Computed values

crystal  symmetry  case  theory  remark  result
CrPI  -  sheet, two layers, parallel, P over a hollow  rev-vdW-DF2  doubtful  workfunction 4.6 eV
CoIr  R-3m  (1+1) SL  rSCAN  not the ground state  net spin moment 1.3 μ_B/atom
WMoP2SbAs  Cm  1 + 1 superlattice  MACE-MPA-0 (machine-learned potential)  -  Voigt–Reuss–Hill shear modulus 71.63 GPa; E<sub>VRH</sub> 184.4 GPa; highest zone-center phonon frequency of the computed cell 325.3 cm-1; Poisson's ratio ν<sub>H</sub> in the Hill approximation 0.287; aggregate compressional wave velocity V<sub>P</sub> 5.241 km s⁻¹; polycrystalline transverse sound velocity 2.863 km s⁻¹
GaAlAsP  Pmm2  1 + 1 superlattice  GGA-PBEsol  -  volume 22 Å³/atom
MoSTe  -  freestanding sheet, bilayer, 180° twist, S on top of Te  DFT-LDA  -  adhesion energy between the two layers 0.104 J/m²
TaNb<sub>3</sub>N<sub>4</sub>  Pmm2  -  revPBE  -  DOS within ~0.4 eV of E<sub>F</sub> 0.198 states/eV per atom
PtSe2  -  sheet, two layers, turned 180°, Se over Se  r2SCAN meta-GGA  -  ionization potential (IP) 5.6 eV
WS<sub>2</sub>  -  freestanding sheet  r2SCAN+rVV10  -  cell parameter a 3.173 Å; ⟨d<sub>NN</sub>⟩ 2.408 Å; out-of-plane distance between the outermost atoms 3.127 Å
NbMoS<sub>4</sub>  P-6m2  -  PBE+D3(BJ)  -  formation energy -1.1 eV per atom
HfS2  -  sheet, two layers, parallel, S over Hf  PBE+D3(BJ)  -  adhesion energy between the two layers 0.338 J/m²
CoCl2  -  sheet, two layers, turned 180°, Cl over a deeper Cl  LDA+U  -  highest spin magnetic moment among all atomic sites 2.641 μB
GaSe  -  freestanding sheet, bilayer, one layer rotated by 180°, Se directly above Se  PBE+D3(BJ)  -  cell parameter a 3.773 Å; ⟨d<sub>NN</sub>⟩ 2.468 Å; out-of-plane distance between the outermost atoms 13.44 Å; center-to-center interlayer distance 8.608 Å
Sr<sub>2</sub>HfTaO<sub>6</sub>  P4/mmm  (2+2) SL  MACE-MPA-0 (machine-learned potential)  -  formation energy -3.3 eV per atom
HgZnSSe  P3m1  -  GGA-PBEsol  -  volume 24 Å³/atom
Tl<sub>2</sub>Ga<sub>2</sub>SSe<sub>3</sub>  P3m1  -  PET-OMAD-S+D3(BJ) (machine-learned potential)  -  volume 25 Å³/atom
CsRbSn<sub>2</sub>Br<sub>6</sub>  P4/mmm  (1+1) SL  GGA-PBE  -  directionally averaged hole effective mass (harmonic mean) 0.062 mₑ; Voigt–Reuss–Hill shear modulus 8.38 GPa; E<sub>VRH</sub> 21.97 GPa; Poisson's ratio ν<sub>H</sub> in the Hill approximation 0.311; aggregate compressional wave velocity V<sub>P</sub> 2.821 km s⁻¹; polycrystalline transverse sound velocity 1.478 km s⁻¹
Ti<sub>4</sub>Ag<sub>2</sub>LiCu  P4mm  (1+1) SL  r2SCAN+D3(BJ)  -  formation energy 0.0 eV per atom
Fe2CoNi  P4/mmm  -  GGA-PBEsol  -  net spin moment 1.8 μ_B/atom
V<sub>4</sub>C<sub>2</sub>AsP  P-6m2  (1+1) SL  MS2  -  DOS within ~0.4 eV of E<sub>F</sub> 0.489 states/eV per atom
PtSSe  -  sheet, two layers, turned 180°, Se over S  DFT-LDA  -  calculated E<sub>gap</sub> 0.8 eV
orthorhombic Cd3STeSe  Pmm2, No. 25  m/n superlattice, m = 1, n = 1  GGA-PBEsol  -  conduction-band effective mass 0.06 mₑ
BiSbTe<sub>3</sub>  -  freestanding sheet, bilayer, one layer rotated by 180°, Te directly above Te  GGA-PBE  -  calculated E<sub>gap</sub> 0.7 eV
Ba3SrBi2  Immm  -  GGA-PBE  -  DOS within ~0.4 eV of E<sub>F</sub> 0.522 states/eV per atom
TiRuRhCo  Pmmm  -  GGA-PBEsol  -  volume 13 Å³/atom